Calculations on (1,3-cyclohexadiene)(p-cymene)ruthenium adsorbed on a full inhibitor layer of (dimethylamino)trimethylsilane (bound by SiMe3(NMe2) → SiC5H14N* + ½ H2; 1.9 per nm²) on bare ruthenium(0001) (at a gas pressure of 10 Pa, in a 1.57 nm² simulation cell) with transition-state theory on r²SCAN+rVV10 (remark: not checked against measurements; with estimated vibrations) yield a log10 of the equilibrium fractional coverage by the intact molecule, ignoring reactions (250 °C) of -10.3.
With transition-state theory on optB88-vdW//r²SCAN+rVV10, we obtain for MoO2Cl2 adsorbed on a full inhibitor layer of butanoic acid (bound by nPrCOOH + OH* → C4H7O2* + H2O; 3.4 per nm²), less one molecule per cell, on amorphous SiO2 surface with an OH density of 4.1 nm⁻² (at a gas pressure of 10 Pa, in a 1.45 nm² simulation cell) (remark: not checked against measurements; one patch of a glass that a learned potential made; the slab has a lower form; with estimated vibrations) a log10 of the equilibrium fractional coverage by the intact molecule, ignoring reactions (400 °C) of -7.6.